DFT results

Within GGA-PBEsol, a 2D sheet of GaInSe<sub>2</sub> is found to have a m<sub>e</sub>* of 0.15 m₀.
Within DFT-LDA, Ni<sub>4</sub>CdZnO<sub>8</sub> (space group No. 216) is found to have a ρ of 6.464 g/cm3, a mean nearest-neighbour (NN) spacing of 1.933 Å, an a-axis length of 8.220 Å and a mean bond length between the Zn site and its 4 nearest neighbours of 1.976 Å.
PbGe<sub>2</sub>Te<sub>3</sub> (space group No. 164) was studied in GGA-PBE, where its lowest optical phonon frequency at Γ (imaginary shown as negative) equals -62.11 1/cm.
A 2D sheet of VTiTe<sub>4</sub> was studied in GGA-PBE (remark: doubtful: it includes the strain energy of another functional's geometry), where its formation energy from the elements equals -0.5 eV per atom.
Pd<sub>10</sub>YNa (space group No. 191) (+1.6% uniaxial strain along [0001], other dimensions held) was studied in GGA-PBEsol, where its density of states within about 0.4 eV of the Fermi energy equals 0.838 states/eV per atom, its strain energy equals 3.464 meV per atom and its uniaxial normal stress (compression negative) equals 4.021 GPa.
alpha′-Ag3In (space group Pm-3m) (+1% uniaxial strain along [001]) was studied in MACE-MPA-0 (machine-learned potential), where its strain energy equals 0.185 meV per atom and its uniaxial normal stress (compression negative) equals 0.321 GPa.
Within HSE06@PBE, LiCH<sub>3</sub>O<sub>3</sub> (space group No. 33) (-1% biaxial strain in the (001) plane) is found to have a calculated bandgap energy of 7.2 eV.
Within GGA-PBE, ScYN<sub>2</sub> (space group No. 156) is found to have a formation energy from the elements of -1.8 eV per atom.